Computed values

[r2SCAN meta-GGA] PdAm(IO₃)₄ (space group P1, #1): energy of formation = -0.7 eV per atom